compound & space group & system & functional & result \\
\hline
strontium magnesium tungstate (Sr2MgWO6) & C2/m & - & DFT (r2SCAN) & density ρ 6.45 g cm⁻³; decomposition energy (negative if stable) -56 meV/atom; cohesive energy per atom 6.04 eV/atom \\
Cr7Nb6 & R-3m & - & DFT-PBEsol & density ρ 8.21 g cm⁻³; decomposition energy (negative if stable) 37 meV/atom; DOS at the Fermi level 1.01 per eV per atom \\
HgErRbTe3 & Cmcm & - & DFT (r2SCAN) & density ρ 6.47 g cm⁻³; decomposition energy (negative if stable) 7 meV/atom \\
Ti4ScN6 & Cmcm & - & DFT (r2SCAN) & density ρ 4.80 g cm⁻³; decomposition energy (negative if stable) 4 meV/atom; cohesive energy per atom 6.51 eV/atom; DOS at the Fermi level 0.15 per eV per atom \\
InZn2AgPo4 & I-42m & - & DFT (r2SCAN) & density ρ 7.16 g cm⁻³; decomposition energy (negative if stable) 18 meV/atom; cohesive energy per atom 2.36 eV/atom \\
InSn2S4 & P21/m & - & r2SCAN+rVV10 & density ρ 5.03 g cm⁻³; decomposition energy (negative if stable) 60 meV/atom; cohesive energy per atom 3.65 eV/atom; DOS at the Fermi level 0.12 per eV per atom \\
AlCuPt2 & P4/mmm & - & DFT (r2SCAN) & density ρ 14.51 g cm⁻³; decomposition energy (negative if stable) 11 meV/atom; cohesive energy per atom 5.46 eV/atom; DOS at the Fermi level 0.18 per eV per atom \\
SnHf3N2 & P63/mmc & - & DFT (r2SCAN) & density ρ 12.73 g cm⁻³; decomposition energy (negative if stable) 51 meV/atom; cohesive energy per atom 6.73 eV/atom; DOS at the Fermi level 0.25 per eV per atom \\
CuRhSr2 & R3m & - & DFT (r2SCAN) & density ρ 4.55 g cm⁻³; decomposition energy (negative if stable) -39 meV/atom; cohesive energy per atom 3.45 eV/atom; DOS at the Fermi level 0.61 per eV per atom \\
Mg31NaGe16 & I-43m & - & B3LYP & density ρ 3.03 g cm⁻³; decomposition energy (negative if stable) 10 meV/atom \\
Ir2Th2Si & C2/c & - & DFT (r2SCAN) & density ρ 13.86 g cm⁻³; decomposition energy (negative if stable) 133 meV/atom; cohesive energy per atom 7.12 eV/atom; DOS at the Fermi level 0.62 per eV per atom \\
HfZr5C2N4 & C2/m & no spin & DFT (r2SCAN) & density ρ 8.02 g cm⁻³; cohesive energy per atom 7.44 eV/atom; DOS at the Fermi level 0.242 per eV per atom \\
Hf15MnZn16O48 & R3 & - & DFT (r2SCAN) & density ρ 8.16 g cm⁻³; decomposition energy (negative if stable) 75 meV/atom; cohesive energy per atom 6.03 eV/atom \\
Pd4La3Ge4 & Immm & - & DFT (r2SCAN) & density ρ 7.99 g cm⁻³; decomposition energy (negative if stable) -2 meV/atom; cohesive energy per atom 4.94 eV/atom; DOS at the Fermi level 0.64 per eV per atom \\
V6NiGe & Pm-3 & - & DFT (r2SCAN) & density ρ 7.03 g cm⁻³; decomposition energy (negative if stable) 32 meV/atom; cohesive energy per atom 4.82 eV/atom; DOS at the Fermi level 1.00 per eV per atom \\
ordered MgSn0.5Ge0.5N2 & Pmn21 & - & r2SCAN+rVV10 & density ρ 4.85 g cm⁻³; decomposition energy (negative if stable) 18 meV/atom; cohesive energy per atom 4.44 eV/atom \\